First-principles data

| compound | space group | case | method | average volume per atom [Å^3/atom] |
|---|---|---|---|---|
| CaTaNO2 | Imma | - | SevenNet-0 (machine-learned potential) | 13.1 |
| CaZnSiGeN$_{4}$ | I$\bar{4}$, no. 82 | -1% (001) biaxial strain | PET-OMAD-S+D3(BJ) (machine-learned potential) | 11.6 |
| Mg$_{2}$Hg$_{3}$ZnS$_{6}$ | P3m1, no. 156 | pressurized to 1 GPa | MACE-MPA-0+D3(BJ) (machine-learned potential) | 23.3 |
| V$_{5}$CuFe$_{4}$ | P4/mmm, no. 123 | - | DFT-PBEsol | 11.6 |
| TaWS$_{2}$Te$_{2}$ | P3m1, no. 156 | - | r2SCAN+D3(BJ) | 22.0 |
| EuNi2Ga | P63/mmc | - | SevenNet-l3i5 (machine-learned potential) | 18.5 |
| RbIr$_{3}$O$_{6}$ | C2/m, no. 12 | - | DFT-PBEsol | 16.4 |
| Rh$_{2}$CuGe | Fm$\bar{3}$m, no. 225 | - | PBEsol+SOC | 12.9 |
| Ag$_{2}$ZnSiSe$_{2}$Te$_{2}$ | C2, no. 5 | +2% strain applied along the [100] axis | DFT-PBEsol | 26.2 |
| Sc$_{4}$CSeS$_{2}$ | Cccm, no. 66 | - | DFT-r2SCAN | 17.3 |
| HfZr$_{3}$STe$_{7}$ | P3m1, no. 156 | pressurized to 4.5 GPa | rev-vdW-DF2 | 25.9 |
| Ca$_{2}$TlGaN$_{2}$ | P4mm, no. 99 | - | DFT (LDA) | 16.5 |
| Co$_{4}$NiCu$_{5}$ | Cm, no. 8 | +2.4% (100) biaxial strain | EAM (force field) | 11.8 |
| Nb$_{3}$W$_{7}$ | C2/m, no. 12 | - | DFT-PBEsol | 16.2 |
| Sr$_{4}$AgCu$_{3}$ | Pmm2, no. 25 | - | DFT-r2SCAN | 29.2 |
| HSF | P2$_{1}$2$_{1}$2$_{1}$, no. 19 | - | HSE06+D3 | 13.4 |